First-principles data

[PET-OMat-S (machine-learned potential)] intermetallic Mn3Co [Pm-3m, no. 221]: E_form = -0.08 eV/atom
[HSE06@PBE] boron phosphide (BP) [Imm2, no. 44], As_P, (110)-oriented, in-plane biaxial strain of -1.2%, 1 of 16 sites doped: computed width of the largest electronic gap close to E_F = 1.738 eV, computed gap between the highest occupied and lowest unoccupied levels = 1.738 eV; vs experimental value: undoped BP (zinc blende, F-43m): band gap 2.0 eV